Computed values

* GaVC2 (R3m), (11-20) face, t_film = 6.6 Å: DFT (PBEsol) ionisation energy 4.39 eV
* Ti2CrN3 (P-3m1), (10-10) face, t_film = 7.7 Å: DFT-LDA work function φ 3.64 eV
* ordered PtS0.5SeTe0.5 (Cm), (010) face, t_film = 5.7 Å: DFT (PBEsol) work function φ 5.27 eV
* Ti2GaAs3 (P-6m2), substitutional Ge on the As site (Ge_As) (next to 3 Ga and 3 Ti), site fraction 1/12: MACE-MPA-0 (machine-learned potential) substitution energy 0.43 eV
* Ba3CdGe4Si (Cm): PET-MAD-S 1.6 (machine-learned potential) compression modulus 44 GPa
* KAuF4 (I4/mcm), neutral K vacancy, 24-atom cell, from the pure elements: PBE+D3(BJ) (remark: doubtful: it includes the strain energy of another functional's geometry) E_f 6.66 eV
* B4PN3 (P-43m): DFT (PBEsol) (remark: doubtful: it includes the strain energy of another functional's geometry) BN–BP mixing energy (F-43m endmembers as reference) 487.0 meV/atom
* Mo2Se3Te (P3m1), As substituting for Se (site 1 of 3), under -3% of biaxial strain in the (0001) plane, 1 in 12: DFT-LDA (remark: doubtful: it includes the strain energy of another functional's geometry) substitution energy 1.43 eV
* ZrSn4S10 (P-3m1), neutral Sn self-interstitial (Sn_i), 45-atom supercell: DFT-LDA (remark: doubtful) cell spin magnetic moment 0.000 μ_B
* SnPb3S4 (Pm-3m): DFT-LDA V/N 24.6 Å3/atom
* monoclinic GaTe, two-dimensional crystal, layer count 2: PBE+D3 EA 3.65 eV
* Zr2S2SeTe, neutral S vacancy (site 1 of 2) in a sheet, 36-atom cell: DFT (PBE) (remark: doubtful) work function φ 4.71 eV
* ZrSSe, neutral missing S atom (v_S) in a sheet, 36-atom supercell: DFT (PBEsol) work function φ 5.04 eV
* MgZnTe2 (P3m1), (11-20) surface, 4.4 Å film: HSE06@PBE ionisation energy 6.32 eV
* zinc-blende AlP (F-43m), neutral P-on-Al antisite, 54-atom cell: PBE0@PBE (remark: doubtful) calculated maximum gap around the Fermi energy 0.987 eV; vs experimental value: undoped AlP (F-43m): band gap 2.5 eV (300 K)
* HfNiGeSi (Pmn2_1), (100) face, t_film = 3.9 Å: DFT (PBEsol) (remark: doubtful) density of states within about 0.2 eV of the Fermi energy 0.386 states/eV per atom